1. Ce2Pt3Ge5 (Ibam): r2SCAN meta-GGA (remark: the magnetic order is undecided) largest atomic moment 0.98 μB, magnetisation 0.00 T, size of the spin polarisation at Fermi level 0.0 %, lead of parallel spins over the best other order -3 meV per magnetic atom